Q: What does PBEsol give for the SnGe2(11-20) surface (space group P3m1) (hydrogen-terminated film, 6.4 Å thick)?
A: The ionization potential is 4.61 eV.

Q: What does r2SCAN+D3(BJ) give for an ultrathin sheet of WMoS4 (space group Cm) (layer number N = 1)?
A: The ionization potential is 6.01 eV.

Task: estimate the rev-vdW-DF2 result for the (110) surface of MgGeP2 (space group I-42d) (4.1 Å film).
Answer: ionization potential 5.79 eV

Q: What does r2SCAN+D3(BJ) give for the Ag3SnP7(010) surface (space group P21/m) (16.5 Å thick film)?
A: The ionization potential is 5.27 eV.

Task: estimate the PBE result for the zinc-blende HgSe(110) surface (space group F-43m) (6.6 Å thick film).
Answer: ionization potential 5.34 eV
In the lab, HgSe (F-43m) shows an ionisation energy of 5.8 eV (photoelectric threshold).

Task: estimate the HSE06@PBE result for the (110) surface of AlN (space group F-43m) (4.6 Å film).
Answer: ionization potential 6.05 eV
In the lab, AlN (P63mc) shows an ionisation energy of 9.5 eV (air-exposed epitaxial film, unchanged after sputter and anneal, synchrotron ARUPS).

Q: What does r2SCAN+D3(BJ) give for an ultrathin sheet of ZrSnS2Se2 (space group Pm) (layer number N = 1) (remark: doubtful)?
A: The ionization potential is 6.42 eV.

Q: What does HSE06@PBE give for an ultrathin sheet of bismuthinite (Bi2S3) (space group Pnma) (layer count 2)?
A: The ionization potential is 5.95 eV.

Task: estimate the PBE0@PBE result for the SiO2(100) surface (space group I41/amd) (5.3 Å thick film).
Answer: ionization potential 8.70 eV
When SiO2 (amorphous) is measured, the ionisation energy is 9.4 eV.

Q: What does LDA give for the (11-20) surface of InGaAlAs3 (space group P3m1) (4.1 Å film)?
A: The ionization potential is 5.51 eV.

Task: estimate the LDA result for the Ga5PAs4(11-20) surface (space group R3m) (6.0 Å thick film).
Answer: ionization potential 5.27 eV

Q: What does PBEsol give for the HgMg3S2Te2(11-20) surface (space group P3m1) (4.3 Å thick film)?
A: The ionization potential is 5.89 eV.

Q: What does PBEsol give for the (001) surface of baddeleyite-type NbNO (space group P21/c) (10.2 Å film)?
A: The ionization potential is 6.90 eV.

Task: estimate the PBE+SOC result for the GaAlAs2(110) surface (space group Pmn21) (7.2 Å thick film).
Answer: ionization potential 4.38 eV

Q: What does PBE give for an ultrathin sheet of InS (space group P63/mmc) (layer count 2)?
A: The ionization potential is 5.93 eV.

Q: What does PBEsol give for the (100) surface of HfO2 (space group Pca21) (10.4 Å film) (remark: doubtful: a label or description may not fit the structure that was computed)?
A: The ionization potential is 7.20 eV.

Task: estimate the HSE03 result for a sheet of InSe.
Answer: ionization potential 5.81 eV

Q: What does PBEsol give for the (110) surface of LiH (space group Fm-3m) (7.0 Å film)?
A: The ionization potential is 4.06 eV.

Q: What does PBE give for the KInTe2(101) surface (space group I4/mcm) (8.5 Å thick film)?
A: The ionization potential is 4.77 eV.

Q: What does PBE0@PBE give for the (11-20) surface of MgZnTe2 (space group R3m) (6.6 Å film)?
A: The ionization potential is 6.31 eV.

Task: estimate the PBEsol result for the m-ZrO2(001) surface (10.6 Å thick film) (remark: doubtful: a label or description may not fit the structure that was computed).
Answer: ionization potential 7.17 eV

Task: estimate the PBE+D3 result for the Cd2SeTe(11-20) surface (space group P3m1) (9.1 Å thick film).
Answer: ionization potential 5.60 eV

Task: estimate the PBEsol+D3(BJ) result for a sheet of In2TeSe (space group R3m) (1 layer) (remark: doubtful).
Answer: ionization potential 5.34 eV

Q: What does LDA give for a (110) film of CsCl (about 8 Å thick, with Ag for the outermost Cs)?
A: The ionization potential is 7.18 eV.